DFT results

Na₃Au₂I (space group #123) by PBEsol => lowest optical phonon at the zone centre (negative if imaginary) 29.33 cm⁻¹
Ti₂SSeTe₂ (space group #6) by r2SCAN+D3(BJ) => lowest optical phonon at the zone centre (negative if imaginary) 91.53 cm⁻¹
GaAlB3N5 (space group R3m), -0.75% biaxial strain in the (0001) plane by PBEsol => lowest optical phonon at the zone centre (negative if imaginary) 123.2 cm⁻¹, mean electronic relative permittivity 5.084, long-wavelength refractive index (mean over directions) 2.255, birefringence (extraordinary less ordinary index) 0.035
Co₃Pt (space group #221) by EAM (force field) => lowest optical phonon at the zone centre (negative if imaginary) 150.4 cm⁻¹
MgCu2GeTe4 (space group I-42m), at 2 GPa by r2SCAN => lowest optical phonon at the zone centre (negative if imaginary) 44.92 cm⁻¹
MgY₂Ag (space group #123) by PBEsol => lowest optical phonon at the zone centre (negative if imaginary) 91.67 cm⁻¹, resistivity from phonons at 300 K (in the basal plane) 48.09 μΩ cm, resistivity from phonons at 300 K (along c) 60.52 μΩ cm, electron-phonon coupling constant λ 0.484, electrons' mean free path at 300 K 3.967 nm
NbAg4 (space group I4/m) by PBEsol => lowest optical phonon at the zone centre (negative if imaginary) 118.5 cm⁻¹
CsMgAgS₂ (space group #67) by AM05 => lowest optical phonon at the zone centre (negative if imaginary) 25.10 cm⁻¹
ε-TaN (space group #189), at a pressure of 8 GPa by r2SCAN => lowest optical phonon at the zone centre (negative if imaginary) 152.6 cm⁻¹
CsK2Rb2F5 (space group C2/m), -3% uniaxial strain along [001], other dimensions held by r2SCAN => lowest optical phonon at the zone centre (negative if imaginary) 51.87 cm⁻¹, mean electronic relative permittivity 2.094, long-wavelength refractive index (mean over directions) 1.447
As₄S₅ (space group #4) by rVV10 => lowest optical phonon at the zone centre (negative if imaginary) 25.80 cm⁻¹
ScSeCl (space group #216) by vdW-DF-C09 => lowest optical phonon at the zone centre (negative if imaginary) 146.2 cm⁻¹
Ni₅Pb (space group #155) by SevenNet-0 (machine-learned potential) => lowest optical phonon at the zone centre (negative if imaginary) 40.48 cm⁻¹
Ca₃GeO (space group #74) by MACE-MPA-0+D3(BJ) (machine-learned potential) => lowest optical phonon at the zone centre (negative if imaginary) -32.33 cm⁻¹
Zr₄AgCu (space group #65) by PBEsol => lowest optical phonon at the zone centre (negative if imaginary) 73.17 cm⁻¹, electron-phonon coupling constant λ 0.432, electrons' mean free path at 300 K 5.470 nm
L12 HfPt3 (space group Pm-3m) by SG4 => lowest optical phonon at the zone centre (negative if imaginary) 120.4 cm⁻¹